DFT results

compound & space group & functional & formation energy referenced to the Cmc21 phases of Ba$_2$CdBi$_2$ and Ba$_2$CdAs$_2$ [meV per atom] \\
\hline
barium cadmium bismuth arsenide (Ba$_4$Cd$_2$BiAs$_3$) & Cm & r²SCAN+SOC & 8.533 \\